Simulation summary

When O-vacancy defect near the interface between Si4O5N2 and Si(001) (1.9 Å into the amorphous Si4O5N2 from interface 1, total charge 0, reaction: Si-Si + HF → Si-F + H-Si) is calculated with r²SCAN (remark: one path at one site in one model; not checked against measurements), the energy of the reaction-path starting point relative to the neutral site and HF at infinite separation is 0.27 eV, the apparent activation energy relative to the separated neutral site and gas-phase HF is 0.88 eV and the FS energy referenced to the separated reactants, neutral site and gas-phase HF is -1.33 eV.